Computed values

At the ωB97M-V//ωB97X-D3(BJ) level, gaseous BCl2(NMe2) (name: dichloro(dimethylamino)borane) (remark: not checked against measurements; the ion is at best metastable) shows an anion vertical detachment energy of 0.59 eV.
According to PBE0-D3(BJ)//ωB97X-D3(BJ), gaseous CoCl(CO)3 (name: tricarbonylchlorocobalt) (remark: not checked against measurements) has an anion vertical detachment energy of 2.45 eV.
According to r2SCAN-D4//ωB97X-D3(BJ), gaseous Hf(MeCp)(NMe2) (name: (dimethylamido)(methylcyclopentadienyl)hafnium) (remark: not checked against measurements) has an anion vertical detachment energy of 0.36 eV.
According to B2GP-PLYP-D3(BJ)//ωB97X-D3(BJ), gaseous GeMe3Br (name: bromotrimethylgermane) (remark: not checked against measurements; the ion is at best metastable) has an anion vertical detachment energy (the anion is in loosely held pieces) of 3.45 eV.
According to r2SCAN-D4//ωB97X-D3(BJ), gaseous Ni(CO)3(CNMe) (name: tricarbonyl(methyl isocyanide)nickel) (remark: not checked against measurements; the double hybrid and the other functionals disagree; the ion is at best metastable) has an anion vertical detachment energy of 1.32 eV.
According to B2GP-PLYP-D3(BJ)//ωB97X-D3(BJ), gaseous RuI(CO) (name: carbonyliodoruthenium) (remark: not checked against measurements; probably a little low, as the bonds to iodine come out too short) has an anion vertical detachment energy of 2.97 eV.
According to CCSD(T)//ωB97X-D3(BJ), gaseous CF3CF=CHF (name: (Z)-1,2,3,3,3-pentafluoropropene) (remark: not checked against measurements; the ion is twisted about the double bond; the ion is at best metastable) has an anion vertical detachment energy of 1.30 eV.
At the CCSD(T)//ωB97X-D3(BJ) level, gaseous TiCl3(NH2) (name: amidotrichlorotitanium) (remark: not checked against measurements; a large triples correction) shows an anion vertical detachment energy of 2.56 eV.
At the r2SCAN-D4//ωB97X-D3(BJ) level, gaseous Fe(CO)3(SMe2) (name: tricarbonyl(dimethyl sulfide)iron) (remark: not checked against measurements) shows an anion vertical detachment energy of 2.02 eV.
According to r2SCAN-D4//ωB97X-D3(BJ), gaseous RuOCl (name: chlorooxoruthenium) (remark: not checked against measurements) has an anion vertical detachment energy of 2.86 eV.
At the PBE0-D3(BJ)//ωB97X-D3(BJ) level, gaseous Pt(OH)2 (name: dihydroxoplatinum) (remark: not checked against measurements) shows an anion vertical detachment energy of 2.62 eV.
At the ωB97M-V//ωB97X-D3(BJ) level, gaseous FeF(CO)3 (name: tricarbonylfluoroiron) (remark: not checked against measurements; spin-contaminated) shows an anion vertical detachment energy of 2.76 eV.
According to r2SCAN-D4//ωB97X-D3(BJ), gaseous CoCl2(OH2) (name: aquadichlorocobalt) (remark: not checked against measurements; an electronic state is unsure) has an anion vertical detachment energy (the anion is in loosely held pieces) of 3.08 eV.
At the ωB97M-V//ωB97X-D3(BJ) level, gaseous RuCpH(CO)2 (name: dicarbonyl(cyclopentadienyl)hydridoruthenium) (remark: not checked against measurements; the ion is at best metastable) shows an anion vertical detachment energy of 1.02 eV.
At the B2GP-PLYP-D3(BJ)//ωB97X-D3(BJ) level, gaseous MnI(CO)5 (name: pentacarbonyliodomanganese) (remark: not checked against measurements; spin-contaminated; probably a little low, as the bonds to iodine come out too short) shows an anion vertical detachment energy of 2.11 eV.